the reaction Ru(acac)2(CO)2* → Ru(acac)(CO)2* + acac* on Ru/Si-terminated CsCl-type RuSi(110) (acac: acetylacetonate) was studied in rev-vdW-DF2 (remark: this method missed its lab check; DFT didn't follow the whole path), where its activation barrier from the adsorbed reactant equals 0.88 eV.
the fragmentation of surface-bound Mo(NH)I into surface-bound MoI and NH on the (001) face of beta-Mo2N terminated by molybdenum and nitrogen was studied in rev-vdW-DF2 (remark: this method missed its lab check; the program warned about an electronic state; a lower path, on which other bonds change too, may exist), where its activation barrier from the adsorbed reactant equals 1.25 eV.
the reaction IrCp(CO)2* → IrCp(CO)* + CO* on Ir(111) precovered with 7.4 O per nm² (1.61 nm² cell) was studied in r2SCAN+rVV10//rev-vdW-DF2 (remark: the same calculation in rev-vdW-DF2 missed its lab check on clean surfaces' barriers), where its activation barrier from the adsorbed reactant equals 0.03 eV and its energy of the transition state relative to the gas-phase reactant equals -2.85 eV.
Within rev-vdW-DF2, Si2Cl6(ads) → SiCl2SiCl3(ads) + Cl(ads) over Cl-precovered (6.8 per nm²) Co/Si-terminated CoSi(100) (1.17 nm² cell) (remark: this method missed its lab check on clean surfaces' barriers) is found to have an activation barrier from the adsorbed reactant of 2.26 eV and an energy of the transition state relative to the gas-phase reactant of 1.79 eV.
Within r2SCAN+rVV10//rev-vdW-DF2, Mo(C6H6)(CO)3* → Mo(CO)3* + C6H6* on Mo(110) precovered with 11.4 H atoms/nm² (1.75 nm² cell) (remark: the same calculation in rev-vdW-DF2 missed its lab check on clean surfaces' barriers; the surface itself rearranges; only an estimate, as no saddle converged) is found to have an activation barrier from the adsorbed reactant of 4.58 eV and an energy of the transition state relative to the gas-phase reactant of -0.51 eV.
Within r2SCAN+rVV10//rev-vdW-DF2, the surface step AlH3(N(CH3)3)* → N(CH3)3* + AlH3* on Al-precovered Rh(111) (11.9 Al per nm²) (1.01 nm² cell) (remark: the same calculation in rev-vdW-DF2 missed its lab check on clean surfaces' barriers; the barrier may be too high, as the path starts above the reactants' lowest state; the saddle has no imaginary mode on a rigid slab; the surface itself rearranges; the layer rearranges into a higher form than its reference, and a lower one may exist; the search may have missed a lower arrangement of the layer; the saddle is mainly another motion than the bond's breaking; the slab's lower magnetic state isn't used; further bonds break past the saddle) is found to have an activation barrier from the adsorbed reactant of 0.28 eV and an energy of the transition state relative to the gas-phase reactant of -1.83 eV.
Within optB88-vdW//rev-vdW-DF2, the conversion of adsorbed Hf(NH3)Br2 to adsorbed Hf(HBr)(NH2)Br on the Hf/N-terminated HfN(100) surface (remark: the same calculation in rev-vdW-DF2 missed its lab check; only an estimate, as no saddle converged) is found to have an activation barrier from the adsorbed reactant of 1.61 eV.
the surface reaction SiH2Cl2* → SiHCl2* + H* on silicon-terminated TaSi2(10-12) precovered with 7.9 CH3O/nm² (1.53 nm² cell) was studied in RPBE//rev-vdW-DF2 (remark: the surface itself rearranges; the layer rearranges into a lower form than its reference; an adsorbed state may be short-lived; it may split as it lands; the layer has a lower arrangement that the search missed; counts from the reactant's rearranged layer; the top may be too high, as its layer is in a higher form than the reactant's; the search may have missed a lower arrangement of the layer; may include a further rebuilding of the surface; the barrier may be too low, as DFT didn't follow the whole path; the reactant is unbound in this method, so this means little), where its activation barrier from the adsorbed reactant equals 2.10 eV.
Within r2SCAN+rVV10//rev-vdW-DF2, cleavage of adsorbed cyclo[CH(SiH)CHCHCHCH] into adsorbed cyclopentadienyl and adsorbed SiH on the mixed Si/Ti-terminated Ti5Si3(0001) surface (remark: the same calculation in rev-vdW-DF2 missed its lab check; run without spin, with rev-vdW-DF2's change with spin added; the program warned about an electronic state) is found to have an activation barrier from the adsorbed reactant of 0.31 eV.
the reaction cyclo[CH2CH2CH2CHCH]* → cyclo[CH2CH2CHCHCH]* + H* on Al-terminated NiAl(100) was studied in optB88-vdW//rev-vdW-DF2 (remark: the same calculation in rev-vdW-DF2 missed its lab check), where its activation barrier from the adsorbed reactant equals 0.88 eV and its energy of the transition state relative to the gas-phase reactant equals -1.00 eV.
Within optB88-vdW//rev-vdW-DF2, the cleavage of the Al–N(CH3)2 bond in Al(N(CH3)2)(acac)* to form Al(acac)* and N(CH3)2* on Al/Ru-terminated RuAl(110) (acac: acetylacetonate) (remark: the same calculation in rev-vdW-DF2 missed its lab check) is found to have an activation barrier from the adsorbed reactant of 0.90 eV.
the reaction CH4* → CH3* + H* on Al-terminated Al3Ta(110) precovered with 8.6 CH3 per nm² (1.4 nm² cell) was studied in optB88-vdW//rev-vdW-DF2 (remark: the same calculation in rev-vdW-DF2 missed its lab check on clean surfaces' barriers; the layer has a lower arrangement that the search missed; the layer rearranges into a higher form than its reference, and a lower one may exist), where its activation barrier from the adsorbed reactant equals 2.57 eV, its energy of the transition state relative to the gas-phase reactant equals 2.39 eV and its energy of the transition state less that on the clean surface, both relative to the gas equals 0.84 eV.